{"formula": "Sn4HgSeTe4", "sg": "I4mm, tetragonal", "xc": "PBEsol", "ΔE_f [eV per atom]": -0.27}